First-principles data

hybrid DFT (HSE06) gives a substitutional P impurity at the O site (P_O) in monoclinic hafnium oxide [P2_1/c, monoclinic] (threefold O site, charge +1, P relaxed off the site, like an interstitial beside a vacancy) an interatomic distance between P and the 4th nearest of the oxygen atoms neighboring it or its starting position of 3.19 Å, a stretching constant k(P–O) for the 4th nearest O among atoms neighboring P or its starting site of 0.7 eV/Å², an interatomic distance between P and the 4th nearest of the hafnium atoms neighboring it or its starting position of 3.23 Å and a stretching constant k(P–Hf) for the 4th nearest Hf among atoms neighboring P or its starting site of 0.6 eV/Å².